DFT results

Q: What does transition-state theory on ωB97M-V//r2SCAN+rVV10 give for HfCl4 adsorbed on a full inhibitor layer of butanethiol (bound by BuSH + OH* → C4H9S* + H2O; 3.3 per nm²) on amorphous HfO2 with 6.7 OH per nm² (1.19 nm² cell) (remark: not checked against measurements; one patch of a glass that a learned potential made; with estimated vibrations)?
A: The Arrhenius activation energy of molecular desorption (250 °C) is 1.69 eV, the log10 of the rate constant of molecular desorption in s⁻¹ (150 °C) is -2.0, the log10 of the rate constant of molecular desorption in s⁻¹ (250 °C) is 1.9 and the log10 of the rate constant of molecular desorption in s⁻¹ (350 °C) is 4.5.

Q: What does transition-state theory on optB88-vdW//r2SCAN+rVV10 give for trimethylgallium adsorbed on OH-terminated amorphous SiO₂ (4.1 OH nm⁻²) (surface cell area 1.45 nm²) (remark: not checked against measurements; one patch of a glass that a learned potential made; the slab has a lower form)?
A: The Arrhenius activation energy of molecular desorption (250 °C) is 0.64 eV, the log10 of the rate constant of molecular desorption in s⁻¹ (150 °C) is 10.2, the log10 of the rate constant of molecular desorption in s⁻¹ (250 °C) is 11.7 and the log10 of the rate constant of molecular desorption in s⁻¹ (350 °C) is 12.7.

Q: What does transition-state theory on HSE06-D3(BJ)//r2SCAN+rVV10 give for (2,4-dimethylpentadienyl)(ethylcyclopentadienyl)ruthenium adsorbed on a full inhibitor layer of acetic acid (bound by AcOH + NH2* → C2H3O2* + NH3; 4.3 per nm²) on amorphous Si3N4 with 4.3 NH2 and 4.3 NH per nm² (1.16 nm² cell) (remark: not checked against measurements; one patch of a glass that a learned potential made; the slab has a lower form; with estimated vibrations)?
A: The Arrhenius activation energy of molecular desorption (250 °C) is 0.88 eV, the log10 of the rate constant of molecular desorption in s⁻¹ (150 °C) is 8.3, the log10 of the rate constant of molecular desorption in s⁻¹ (250 °C) is 10.4 and the log10 of the rate constant of molecular desorption in s⁻¹ (350 °C) is 11.7.

Q: What does transition-state theory on optB88-vdW//r2SCAN+rVV10 give for (cyclopentadienyl)indium adsorbed on OH-terminated amorphous Al₂O₃ (7.2 OH nm⁻²) (surface cell area 1.11 nm²) (remark: not checked against measurements; one patch of a glass that a learned potential made; the adsorbed molecule has a nearly broken bond; the slab has a lower form)?
A: The Arrhenius activation energy of molecular desorption (250 °C) is 1.00 eV, the log10 of the rate constant of molecular desorption in s⁻¹ (150 °C) is 4.8, the log10 of the rate constant of molecular desorption in s⁻¹ (250 °C) is 7.1, the log10 of the rate constant of molecular desorption in s⁻¹ (350 °C) is 8.6 and the log10 of the rate constant of molecular desorption in s⁻¹ (450 °C) is 9.7.

Q: What does transition-state theory on rev-vdW-DF2//r2SCAN+rVV10 give for isopropoxodimethylaluminium adsorbed on a full inhibitor layer of (dimethylamino)trimethylsilane (bound by SiMe3(NMe2) → SiC5H14N* + ½ H2; 1.9 per nm²) on clean (0001) surface of ruthenium (surface cell area 1.57 nm²) (remark: not checked against measurements; the inhibitors move aside, over an unknown barrier; with estimated vibrations)?
A: The Arrhenius activation energy of molecular desorption (250 °C) is 0.83 eV, the log10 of the rate constant of molecular desorption in s⁻¹ (150 °C) is 9.7, the log10 of the rate constant of molecular desorption in s⁻¹ (250 °C) is 11.6 and the log10 of the rate constant of molecular desorption in s⁻¹ (350 °C) is 12.9.

Q: What does transition-state theory on rev-vdW-DF2//r2SCAN+rVV10 give for HfCl4 adsorbed on a full inhibitor layer of pyrrole (bound by pyrrole → C4H4N* + ½ H2; 4.7 per nm²), less one molecule per cell, on clean (110) surface of tungsten (surface cell area 1.48 nm²) (remark: not checked against measurements; with estimated vibrations)?
A: The Arrhenius activation energy of molecular desorption (250 °C) is 1.16 eV, the log10 of the rate constant of molecular desorption in s⁻¹ (150 °C) is 4.5, the log10 of the rate constant of molecular desorption in s⁻¹ (250 °C) is 7.1 and the log10 of the rate constant of molecular desorption in s⁻¹ (350 °C) is 8.9.

Q: What does transition-state theory on optB88-vdW//r2SCAN+rVV10 give for MoO2Cl2 adsorbed on a full inhibitor layer of pyridine (bound by pyridine → C5H4N* + ½ H2; 4.7 per nm²), less one molecule per cell, on bare Cu(111) (1.48 nm² cell) (remark: not checked against measurements; the inhibitors move aside, over an unknown barrier; with estimated vibrations)?
A: The Arrhenius activation energy of molecular desorption (400 °C) is 1.21 eV, the log10 of the rate constant of molecular desorption in s⁻¹ (250 °C) is 5.7, the log10 of the rate constant of molecular desorption in s⁻¹ (400 °C) is 8.4 and the log10 of the rate constant of molecular desorption in s⁻¹ (550 °C) is 10.0.

Q: What does transition-state theory on rev-vdW-DF2//r2SCAN+rVV10 give for dicarbonyl(methylcyclopentadienyl)(nitrosyl)molybdenum adsorbed on clean (110) surface of molybdenum (surface cell area 1.12 nm²) (remark: this method missed its lab check on desorption; the adsorbed molecule has a nearly broken bond)?
A: The Arrhenius activation energy of molecular desorption (250 °C) is 6.18 eV, the log10 of the rate constant of molecular desorption in s⁻¹ (150 °C) is -52.1, the log10 of the rate constant of molecular desorption in s⁻¹ (250 °C) is -38.0, the log10 of the rate constant of molecular desorption in s⁻¹ (350 °C) is -28.5 and the log10 of the rate constant of molecular desorption in s⁻¹ (450 °C) is -21.6.